hexagonal BiIrY (P-62m), (10-10) facet, 6.6 Å film | DFT-PBEsol | work function φ 3.22 eV
MoCr4 (I4/m), (100) surface, 16.1 Å film | r²SCAN+rVV10 | work function φ 4.48 eV